With PET-OMat-S (machine-learned potential), we obtain for tetragonal Mn5B2Si (I4/mcm) a volume of 9.9 Å³/atom.
With GGA-PBEsol, we obtain for rhombohedral ordered Sc0.5In0.5N (R-3m) a volume of 12.0 Å³/atom.
With rev-vdW-DF2, we obtain for a two-dimensional structure of ZnSiS3 (with the lattice vectors of CdSiS3) a density of states at the Fermi level of 0.229 states/eV per atom.
With GGA-PBE, we obtain for B3 ZnO a shear modulus (Hill average) of 40.59 GPa, a Young's modulus (Hill average) of 110.3 GPa, an elastic constant C11 of 157.2 GPa, an elastic constant C12 of 116.8 GPa and an elastic constant C44 of 64.63 GPa. In the lab, ZnO (P63mc) shows a shear modulus of 45.6 GPa (polycrystal, 298 K, density 5700 kg/m3, read from graph). In the lab, ZnO (hexagonal, P63mc) shows a Young's modulus of 122 GPa (293 K, polycrystal average from single-crystal data).